Computed values

Q: What does HSE06 give for a Mg_Er center in TbErAg2Se4 [Cmm2, No. 35] (remark: 4f levels left out)?
A: The (0/−) charge transition level above the VBM is 0.02 eV and the (0/−) charge transition level below the CBM is 1.80 eV.

Task: estimate the r²SCAN with HSE06 band edges result for a Vac_Ag center in maricite-type AgMgVO4 (remark: further charges may be stable).
Answer: (0/−) charge transition level above the VBM 0.64 eV and (0/−) charge transition level below the CBM 3.17 eV

Q: What does r²SCAN+rVV10 with HSE06 band edges give for a V_N center in h-boron nitride [P6_3/mmc, No. 194]?
A: The (+/0) charge transition level above the VBM is 3.21 eV, the (+/0) charge transition level below the CBM is 2.31 eV, the (0/−) charge transition level above the VBM is 4.28 eV and the (0/−) charge transition level below the CBM is 1.24 eV.

Q: What does HSE06 give for a V_Se center in ordered Mg0.5Hg0.5Se [P3m1, No. 156] (site 1a: 0 0 0.63)?
A: The (2+/0) charge transition level above the VBM is 0.90 eV and the (2+/0) charge transition level below the CBM is 0.25 eV.

Task: estimate the HSE06 result for a C_O center in tetragonal yttrium oxyfluoride.
Answer: (4+/2+) charge transition level above the VBM 2.86 eV, (4+/2+) charge transition level below the CBM 3.77 eV, (2+/+) charge transition level above the VBM 3.08 eV, (2+/+) charge transition level below the CBM 3.56 eV, (−/2−) charge transition level above the VBM 3.98 eV and (−/2−) charge transition level below the CBM 2.66 eV

Q: What does r²SCAN+rVV10 with HSE06 band edges give for an As_i center in K2GeAs2 [Ibam, No. 72]?
A: The (0/−) charge transition level above the VBM is 0.86 eV and the (0/−) charge transition level below the CBM is 0.72 eV.

Q: What does DD-RSH-CAM give for a V_F center in rhodium trifluoride (RhF3) [R-3c, No. 167]?
A: The (+/0) charge transition level above the VBM is 2.20 eV, the (+/0) charge transition level below the CBM is 2.81 eV, the (0/−) charge transition level above the VBM is 3.66 eV and the (0/−) charge transition level below the CBM is 1.36 eV.

Q: What does r²SCAN+rVV10 with HSE06 band edges give for S vacancy in Ag3NbS4 [P-43m]?
A: The (0/−) charge transition level above the VBM is 2.31 eV and the (0/−) charge transition level below the CBM is 0.25 eV.

Q: What does r²SCAN with HSE06 band edges give for a F_S center in Mg6SeS5 [C2/m, No. 12] (site multiplicity 4, Wyckoff letter h, frac. coords 0 0.17 0.5) (remark: further charges may be stable)?
A: The (+/−) charge transition level above the VBM is 3.51 eV and the (+/−) charge transition level below the CBM is 0.03 eV.

Q: What does HSE06 give for Zn vacancy in Zn2SnO4 [P4122] (site 4a at 0 0.22 0)?
A: The (2+/+) charge transition level above the VBM is 0.59 eV, the (2+/+) charge transition level below the CBM is 2.72 eV, the (−/2−) charge transition level above the VBM is 1.23 eV and the (−/2−) charge transition level below the CBM is 2.09 eV.

Task: estimate the DD-RSH-CAM result for a V_N center in ordered Ga0.125Al0.875N [Cm, No. 8] (Wyckoff site 4b, x = 0.15, y = 0.25, z = 0.17).
Answer: (0/−) charge transition level above the VBM 5.12 eV, (0/−) charge transition level below the CBM 0.93 eV, (−/2−) charge transition level above the VBM 5.80 eV and (−/2−) charge transition level below the CBM 0.25 eV

Q: What does r²SCAN+rVV10 with HSE06 band edges give for a Cl_F center in tritin octafluoride (Sn3F8) [P2_1/c, No. 14] (4e site (0.31, 0.04, 0.14)) (remark: further charges may be stable)?
A: The (+/0) charge transition level above the VBM is 1.29 eV and the (+/0) charge transition level below the CBM is 3.21 eV.

Q: What does r²SCAN with HSE06 band edges give for As vacancy in wurtzite AlAs [P63mc] (remark: further charges may be stable)?
A: The (−/2−) charge transition level above the VBM is 1.97 eV, the (−/2−) charge transition level below the CBM is 0.42 eV, the (2−/3−) charge transition level above the VBM is 2.01 eV and the (2−/3−) charge transition level below the CBM is 0.38 eV.

Q: What does r²SCAN+rVV10 with HSE06 band edges give for a V_Te center in AgMg2InTe4 [I-42m, No. 121]?
A: The (2+/0) charge transition level above the VBM is 0.66 eV, the (2+/0) charge transition level below the CBM is 1.40 eV, the (0/−) charge transition level above the VBM is 1.76 eV and the (0/−) charge transition level below the CBM is 0.29 eV.

Task: estimate the r²SCAN with HSE06 band edges result for an O_i center in BaGa4O7 [Pmn2_1, No. 31] (remark: further charges may be stable).
Answer: (+/0) charge transition level above the VBM 1.70 eV, (+/0) charge transition level below the CBM 2.88 eV, (0/2−) charge transition level above the VBM 2.46 eV and (0/2−) charge transition level below the CBM 2.12 eV

Task: estimate the DD-RSH-CAM result for a Mg_Li center in Li2Pt(IO3)6 [P3, No. 143] (site 1a: 0 0 0).
Answer: (+/0) charge transition level above the VBM 2.86 eV, (+/0) charge transition level below the CBM 2.05 eV, (0/−) charge transition level above the VBM 3.52 eV and (0/−) charge transition level below the CBM 1.39 eV

Q: What does HSE06 give for a Hg_Mg center in Mg2HgS3 [Fdd2, No. 43] (Wyckoff site 16b, x = 0.0, y = 0.17, z = 0.5)?
A: The (2+/0) charge transition level above the VBM is 0.23 eV and the (2+/0) charge transition level below the CBM is 2.52 eV.

Q: What does r²SCAN+rVV10 with HSE06 band edges give for a Li_Zn center in ZnBeTe2 [Pmn2_1, No. 31]?
A: The (0/−) charge transition level above the VBM is 0.06 eV and the (0/−) charge transition level below the CBM is 2.56 eV.

Q: What does HSE06 give for Cd vacancy in MgHgCd2S4 [I-42m]?
A: The (4+/2+) charge transition level above the VBM is 0.19 eV, the (4+/2+) charge transition level below the CBM is 2.03 eV, the (2+/0) charge transition level above the VBM is 0.91 eV, the (2+/0) charge transition level below the CBM is 1.31 eV, the (0/2−) charge transition level above the VBM is 1.15 eV and the (0/2−) charge transition level below the CBM is 1.06 eV.

Q: What does HSE06 give for a Si_B center in Na2Ca3B5O8(SO4)2(OH)2Cl [C2/c, No. 15] (Wyckoff site 8f, x = 0.17, y = 0.01, z = 0.82)?
A: The (+/−) charge transition level above the VBM is 5.67 eV and the (+/−) charge transition level below the CBM is 1.84 eV.

Q: What does HSE06 give for a N_O center in Mg2(BO3)F [Pnma, No. 62] (4c site (0.24, 0.25, 0.0))?
A: The (0/−) charge transition level above the VBM is 2.88 eV and the (0/−) charge transition level below the CBM is 3.66 eV.

Q: What does DD-RSH-CAM give for a Ba_Y center in tetragonal double perovskite barium yttrium tantalate?
A: The (+/0) charge transition level above the VBM is 1.20 eV, the (+/0) charge transition level below the CBM is 5.12 eV, the (0/−) charge transition level above the VBM is 1.79 eV and the (0/−) charge transition level below the CBM is 4.53 eV.

Task: estimate the HSE06 result for a Sn_Sb center in BiSnSbO6 [P-31c, No. 163] (remark: further charges may be stable).
Answer: (0/−) charge transition level above the VBM 0.02 eV and (0/−) charge transition level below the CBM 3.43 eV

Q: What does HSE06 give for a Zr_Y center in yttrium fluoride (YF3) [P-3c1, No. 165]?
A: The (2−/3−) charge transition level above the VBM is 8.92 eV and the (2−/3−) charge transition level below the CBM is 1.09 eV.

Q: What does r2SCAN give for the S_O–Sn_Ga complex in beta-gallium oxide [C2/m, No. 12]?
A: The (3+/+) charge transition level above the VBM is 0.25 eV.

Task: estimate the r2SCAN result for the N_O–V_O complex in rutile germanium dioxide [P4_2/mnm, No. 136] (remark: N_O–v_O(+4) may not be converged).
Answer: (4+/2+) charge transition level above the VBM -0.90 eV

Task: estimate the r²SCAN with HSE06 band edges result for Ca vacancy in Ca3Al2N4 [C2/c] (site 4e at 0 0.1 0.25).
Answer: (−/2−) charge transition level above the VBM 0.79 eV and (−/2−) charge transition level below the CBM 2.96 eV

Q: What does r²SCAN with HSE06 band edges give for a H_i center in geikielite (magnesium titanate)?
A: The (+/0) charge transition level above the VBM is 4.14 eV and the (+/0) charge transition level below the CBM is 1.17 eV.

Task: estimate the HSE06 result for O on As's site in CdSiAsP [I212121].
Answer: (+/−) charge transition level above the VBM 1.16 eV and (+/−) charge transition level below the CBM 0.69 eV

Q: What does r²SCAN with HSE06 band edges give for a K_In center in c-indium oxide (site 8a: 0 0 0)?
A: The (−/2−) charge transition level above the VBM is 1.45 eV and the (−/2−) charge transition level below the CBM is 1.15 eV.

Q: What does r²SCAN with HSE06 band edges give for Mn on Nb's site in scheelite LuNbO4 [I41/a]?
A: The (−/2−) charge transition level above the VBM is 3.15 eV, the (−/2−) charge transition level below the CBM is 2.20 eV, the (2−/3−) charge transition level above the VBM is 3.36 eV and the (2−/3−) charge transition level below the CBM is 1.99 eV.

Task: estimate the r²SCAN+rVV10 with HSE06 band edges result for As vacancy in Sr4As2O [I4/mmm] (remark: further charges may be stable).
Answer: (3+/2+) charge transition level above the VBM 0.05 eV, (3+/2+) charge transition level below the CBM 1.78 eV, (2+/+) charge transition level above the VBM 0.91 eV, (2+/+) charge transition level below the CBM 0.92 eV and (+/0) charge transition level below the CBM 0.01 eV